DFT results

According to r²SCAN+U, copper stannate [P6₃/mmc] (remark: the magnetic order is undecided) has a max. atomic moment of 0.72 Bohr magnetons, a magnetization of 0.22 T, a Fermi-level spin polarization magnitude of 72 % and an energy of the lowest non-ferromagnetic order relative to the ferromagnetic state of 0.5 meV per magnetic atom.
At the r2SCAN level, CaFeAl₂ [Cmcm] shows a shear modulus of 36 GPa and an elastic modulus (E) of 89 GPa.